Simulation summary

[r2SCAN+rVV10] a-Hf0.42Ti0.24Si0.19Al0.15O1.93 (remark: a learned potential made the glass; this method failed its lab check; its conductivities tend to be low): κ at 300 K in the Allen-Feldman model = 0.803 W m-1 K-1, thermal diffusivity (300 K) = 0.335 mm²/s
[r2SCAN+rVV10] a-C-Si-N (38 at.% Si and 22 at.% N, balance C, mass density 2.234 g cm⁻³) (remark: a learned potential made the glass; this method failed its lab check; its conductivities tend to be low): κ at 300 K in the Allen-Feldman model = 1.00 W m-1 K-1, thermal diffusivity (300 K) = 0.576 mm²/s
[r2SCAN+rVV10] amorphous As20Ge20Se33Te27 (remark: a learned potential made the glass; this method failed its lab check; its conductivities tend to be low): κ at 300 K in the Allen-Feldman model = 0.137 W m-1 K-1, thermal diffusivity (300 K) = 0.109 mm²/s
[r2SCAN+rVV10] a-Te0.47Se0.27Sb0.18As0.08 (remark: a learned potential made the glass; this method failed its lab check; its conductivities tend to be low): κ at 300 K in the Allen-Feldman model = 0.144 W m-1 K-1, thermal diffusivity (300 K) = 0.119 mm²/s